Computed values

formula, case, theory, remark, result
OH-terminated a-MoO3 (4.1 OH/nm²) as a model for molybdenum native oxide, "reaction O-H* + Ru(EtCp)(dmpd) → O-Ru(dmpd)* + EtCpH (Ru(EtCp)(dmpd) = (2,4-dimethylpentadienyl)(ethylcyclopentadienyl)ruthenium), 1.46 nm² surface unit cell", rev-vdW-DF2//r2SCAN+rVV10, "r2SCAN+rVV10 missed its lab check on barriers; a spin crossing wasn't calculated; an approximate top, which may be no true saddle; an electron probably moves on adsorption; its electronic state is in doubt; one patch of a glass that a learned potential made; the adsorbed molecule is an ion; the path was followed in a higher electronic state", reaction barrier from the adsorbed state 1.28 eV
non-crystalline Si3N4 with 4.3 surface NH2 and 4.3 surface NH per square nanometer, "reaction N-H* + Co(iPr-amd)2 → N-Co(iPr-amd)* + HiPr-amd (Co(iPr-amd)2 = bis(N,N'-diisopropylacetamidinato)cobalt), 2.33 nm² supercell, gas pressure 10 Pa", transition-state theory on rev-vdW-DF2//r2SCAN+rVV10, not checked against measurements; its edge-sharing tetrahedra may be unusually reactive; one patch of a glass that a learned potential made; the slab has a lower form, "Arrhenius activation energy of the gaseous product's desorption step, 250 °C 0.84 eV; log10(k_des/s⁻¹) of the gaseous product at 250 °C 11.2"
"bare cubic TaN(100), distorted", "pentakis(dimethylamido)tantalum adsorbed on a full inhibitor layer of acetic acid (bound by AcOH → C2H3O2* + ½ H2; 5.2 per nm²), less one molecule per cell,, 1.54 nm² cell, gas at 10 Pa", transition-state theory on optB88-vdW//r2SCAN+rVV10, not checked against measurements; its electronic state is in doubt; the ideal slab's distortion is peculiar to this cell; with estimated vibrations, "log10(equilibrium coverage) of the molecularly adsorbed species at 250 °C, as a fraction of sites and with reactions neglected -3.6"
(-111) facet of monoclinic HfO2 bearing 2.3 terminal and 2.3 bridging hydroxyl (OH) groups per square nanometer, "reaction O-H* + Ru(EtCp)2 → O-Ru(EtCp)* + EtCpH (Ru(EtCp)2 = bis(ethylcyclopentadienyl)ruthenium), 1.31 nm² supercell, gas pressure 10 Pa", transition-state theory on ωB97M-V//r2SCAN+rVV10, r2SCAN+rVV10 missed its lab check on sticking probabilities, Arrhenius Ea of the reaction from the adsorbed state at 250 °C 2.35 eV; log10 of the forward rate constant from the adsorbed state (s⁻¹) at 250 °C -9.9; log10 of the reverse rate constant in s⁻¹ at 250 °C 8.2; log10 of the reactive uptake coefficient at 250 °C -17.2
Ir(111) (clean surface), "reaction Hf(NMe2)4 → C8H23HfN4* + H* (by C-H scission; Hf(NMe2)4 = tetrakis(dimethylamido)hafnium) at a full inhibitor layer of aniline (bound by aniline → aniline*; 1.3 per nm²), less one molecule per cell,, 1.59 nm² supercell, gas pressure 10 Pa", transition-state theory on rev-vdW-DF2//r2SCAN+rVV10, not checked against measurements; with estimated vibrations, Arrhenius Ea of the reaction from the adsorbed state at 250 °C 0.54 eV; log10 of the forward rate constant from the adsorbed state (s⁻¹) at 250 °C 7.9; log10 of the reverse rate constant in s⁻¹ at 250 °C 4.8; log10 of the reactive uptake coefficient at 250 °C 0.0
"TiN(111) with the next layer's N sites all occupied by O, H on one in three O, and the product of MoO2Br2 reacting at O-H* to give O-MoO2Br* and HBr", "H2 adsorbed, 0.93 nm² surface unit cell", r2SCAN+rVV10, not checked against measurements; the reference surface relaxed to a lower form, "adsorption energy of the intact molecule, negative when bound -0.07 eV"
amorphous SiO2 with 4.1 OH per nm², "reaction [C2H3O2]* + CoCp(CO)2 → [C2H3O2]Co(C5H5)(CO)* + CO (CoCp(CO)2 = dicarbonyl(cyclopentadienyl)cobalt) at a full inhibitor layer of acetic acid (bound by AcOH + OH* → C2H3O2* + H2O; 3.4 per nm²), less one molecule per cell,, 1.45 nm² cell, gas at 10 Pa", transition-state theory on r2SCAN+rVV10, not checked against measurements; a structure isn't fully relaxed; one patch of a glass that a learned potential made; the slab has a lower form; with estimated vibrations, "Arrhenius activation energy of the gaseous product's desorption step, 250 °C 0.22 eV; lg(A/s⁻¹), desorption of the gaseous product, T = 250 °C 14.8; log10(k_des/s⁻¹) of the gaseous product at 250 °C 12.7"
hydroxylated m-ZrO2(-111) surface (4.5 bridging OH/nm²), "reaction [C2H5O]* + MoCl5 → Cl* + [C2H5O]MoCl4 at a full inhibitor layer of ethanol (bound by EtOH + OH* → C2H5O* + H2O; 4.5 per nm²), 1.33 nm² supercell, gas pressure 10 Pa", transition-state theory on HSE06-D3(BJ)//r2SCAN+rVV10, "not checked against measurements; from a constrained structure, not a true saddle; in the adsorbed product the ligand only bridges to the surface; the top may be a constrained point on the way into the layer; with estimated vibrations", log10 of the reverse rate constant in s⁻¹ at 400 °C 0.0
amorphous WO3 with 4.1 OH/nm² (model of the native oxide on W), "reaction O-[C6H11]* + MoO2Cl2 → O-MoOCl2(O[C6H11])* at a full inhibitor layer of 3-hexyne (bound by hexyne + H* → C6H11*; 2.7 per nm²), less one molecule per cell,, 1.46 nm² supercell, gas pressure 10 Pa", transition-state theory on r2SCAN+rVV10, "not checked against measurements; one patch of a glass that a learned potential made; the product can fall back, so it assumes a further step that takes 1 s; with estimated vibrations", "log10 of net reaction events per site per second at 250 °C, disregarding competing reactions -12.8; log10 of net reaction events per site per second at 400 °C, disregarding competing reactions -10.9; log10 of net reaction events per site per second at 550 °C, disregarding competing reactions -11.4"
W(110) (clean surface), "reaction [C6H6N]* + MoF6 → F* + [C6H6N]MoF5* at a full inhibitor layer of aniline (bound by aniline → C6H6N* + ½ H2; 2.7 per nm²), 1.48 nm² supercell, gas pressure 10 Pa", transition-state theory on r2SCAN+rVV10, not checked against measurements; an unconfirmed saddle; with estimated vibrations, log10(A / s⁻¹) for the reaction from the adsorbed state at 400 °C 13.2; log10 of the forward rate constant from the adsorbed state (s⁻¹) at 400 °C 4.5
bare Ru(0001), "reaction [C2H3O2]* + CoCp2 → C5H5* + [C2H3O2]Co(C5H5)* (CoCp2 = bis(cyclopentadienyl)cobalt) at a full inhibitor layer of acetic acid (bound by AcOH → C2H3O2* + ½ H2; 7.6 per nm²), 1.57 nm² cell, gas at 10 Pa", transition-state theory on r2SCAN+rVV10, "not checked against measurements; from a constrained structure, not a true saddle; with estimated vibrations", Arrhenius Ea of the reaction from the adsorbed state at 250 °C 4.67 eV; log10(A / s⁻¹) for the reaction from the adsorbed state at 250 °C 11.7; log10 of the forward rate constant from the adsorbed state (s⁻¹) at 250 °C -33.3; log10 of the reactive uptake coefficient at 250 °C -47.3
"native cobalt oxide, modelled as wurtzite CoO(0001) with 5.7 bridging OH/nm²", "reaction O-H* + Ru(cymene)(chd) → O-Ru(chd)(cymene·H)* (Ru(cymene)(chd) = (1,3-cyclohexadiene)(p-cymene)ruthenium), 1.40 nm² surface unit cell", rev-vdW-DF2//r2SCAN+rVV10, not checked against measurements; this method nearly closes the oxide's gap, ΔE_rxn (separated reactants → adsorbed products) -0.10 eV
2×1 reconstruction of Si(100) with one NH2 and one H coadsorbed on each dimer and NH2 at the same end of every dimer in a row, "reaction Ru(tmm)(CO)3 → Ru(tmm)(CO)2* + CO (Ru(tmm)(CO)3 = tricarbonyl(trimethylenemethane)ruthenium) at a full inhibitor layer of butanethiol (bound by BuSH + NH2* → C4H9S* + NH3; 3.4 per nm²), less one molecule per cell,, 1.18 nm² surface unit cell", HSE06-D3(BJ)//r2SCAN+rVV10, not checked against measurements, ΔE_rxn (separated reactants → adsorbed products) 0.97 eV
Cu(111) (clean surface), "bis(hexafluoroacetylacetonato)copper adsorbed on a full inhibitor layer of aniline (bound by aniline → C6H6N* + ½ H2; 5.4 per nm²), 1.48 nm² surface unit cell", r2SCAN+rVV10, crowded by its periodic images, d_min(F_molecule–H_inhibitor) 2.42 Å; precursor Cu height above the top non-hydrogen atom of the undisturbed layer 3.0 Å; q_Bader of the adsorbed molecule -0.26 e
bare TiC(100), "reaction [C4H9S]* + Ru(tmm)(CO)3 → [C4H9S]Ru(tmm)(CO)2* + CO (Ru(tmm)(CO)3 = tricarbonyl(trimethylenemethane)ruthenium) at a full inhibitor layer of butanethiol (bound by BuSH → C4H9S* + H*; 2.5 per nm²), less one molecule per cell,, 1.21 nm² cell", optB88-vdW//r2SCAN+rVV10, not checked against measurements, "transition-state level, with the zero of energy at the separated reactants 0.13 eV; reaction barrier from the adsorbed state 1.63 eV; ΔE_rxn (separated reactants → adsorbed products) -0.22 eV; reaction energy including product desorption, relative to the separated reactants 0.52 eV"
"disordered RuO2 layer on Ru(0001), with 3.8 OH per nm² (a model of ruthenium's native oxide), carrying the product of MoCl5 → MoCl4* + Cl*", "reaction MoCl4* + H2 → MoHCl3* + HCl, 1.57 nm² cell, gas at 10 Pa", transition-state theory on optB88-vdW//r2SCAN+rVV10, not checked against measurements; a lower path may exist; a structure isn't fully relaxed; its electronic state is in doubt; one patch of a glass that a learned potential made; the precursor's own reaction is doubtful, Arrhenius Ea of the reaction from the adsorbed state at 250 °C 1.12 eV; log10 of the forward rate constant from the adsorbed state (s⁻¹) at 250 °C -0.2; log10 of the reverse rate constant in s⁻¹ at 250 °C 10.5; log10 of the reactive uptake coefficient at 250 °C -14.7
Mo(110) (clean surface), "reaction MoO2Cl2 → MoO2Cl2* (between the inhibitors) at a full inhibitor layer of CF3C2H4SH (bound by CF3C2H4SH → C3H4SF3* + ½ H2; 5.9 per nm²), 1.54 nm² supercell, gas pressure 10 Pa", transition-state theory on optB88-vdW//r2SCAN+rVV10, "not checked against measurements; from a constrained structure, not a true saddle; its electronic state is in doubt; other bonds change too; the inhibitors move aside, over an unknown barrier; the top may be a constrained point on the way into the layer; with estimated vibrations", "log10 of net reaction events per site per second at 250 °C, disregarding competing reactions -30.1; log10 of net reaction events per site per second at 400 °C, disregarding competing reactions -23.5; log10 of net reaction events per site per second at 550 °C, disregarding competing reactions -19.3"
hydroxylated (0001) face of hexagonal La2O3 at an areal OH density of 10.0 nm⁻², "tetrakis(dimethylamido)hafnium adsorbed, 1.20 nm² supercell, gas pressure 10 Pa", transition-state theory on ωB97M-V//r2SCAN+rVV10, "not checked against measurements; includes a rearrangement of the surface; the slab has a lower form; the surface has many forms, and lower ones may exist", "log10(equilibrium coverage) of the molecularly adsorbed species at 250 °C, as a fraction of sites and with reactions neglected -0.9"
amorphous Al2O3 with no terminating surface groups, "reaction [C6H6N]* + Ru(tmm)(CO)3 → [C6H6N]Ru(tmm)(CO)2* + CO (Ru(tmm)(CO)3 = tricarbonyl(trimethylenemethane)ruthenium) at a full inhibitor layer of aniline (bound by aniline → C6H6N* + H*; 2.7 per nm²), 1.11 nm² supercell, gas pressure 10 Pa", transition-state theory on r2SCAN+rVV10, not checked against measurements; an unconfirmed saddle; one patch of a glass that a learned potential made; with estimated vibrations, "log10 of net reaction events per site per second at 150 °C, disregarding competing reactions -15.0; log10 of net reaction events per site per second at 250 °C, disregarding competing reactions -12.0; log10 of net reaction events per site per second at 350 °C, disregarding competing reactions -10.0"
"SiC (4H polytype, (0001) surface, one OH bound to each top Si)", "tetrakis(ethylmethylamido)hafnium adsorbed, 1.80 nm² surface unit cell", transition-state theory on optB88-vdW//r2SCAN+rVV10, not checked against measurements; on the hexagonally stacked one of this polytype's two terraces, Arrhenius desorption activation energy of the intact molecule at 250 °C 0.93 eV; log10 of the molecular desorption rate constant in s⁻¹ at 150 °C 8.6; log10 of the molecular desorption rate constant in s⁻¹ at 250 °C 10.8; log10 of the molecular desorption rate constant in s⁻¹ at 350 °C 12.2; log10 of the molecular desorption rate constant in s⁻¹ at 450 °C 13.2